{"formula": "Ba4MgAg2", "sg": "P63/mmc", "case": "neutral Ba vacancy (6-fold site), 42-atom cell", "xc": "r2SCAN meta-GGA", "density of states within about 0.4 eV of the Fermi level [states/eV per atom]": 0.958}
{"formula": "Sc2C", "sg": "P-3m1", "case": "Co substituting for Sc, 1 in 18", "xc": "HSE06 hybrid DFT", "density of states within about 0.4 eV of the Fermi level [states/eV per atom]": 0.416}
{"formula": "(0001) trigonal Ni2ZnAl2 surface", "sg": "P-3m1", "case": "14.6 Å thick layer", "xc": "DFT-LDA", "calculated band gap [eV]": 0.00}
{"formula": "monoclinic In6PAs2Sb3", "sg": "Cm", "case": "neutral V_In defect (site 4 of 6), 24 atoms per supercell, pure elements as reference", "xc": "MACE-MPA-0 (machine-learned potential)", "formation energy [eV]": 1.88}